[PET-MAD-S 1.6 (machine-learned potential)] CuAu-I ordered InGaAs2 (P-4m2), -0.75% biaxial strain in the (001) plane: frequency of the lowest Γ-point optical mode (negative values denote imaginary frequencies) = 65.65 cm⁻¹
[hybrid DFT (HSE06)] SnSi7 (Pm): calculated minimum direct energy gap = 0.631 eV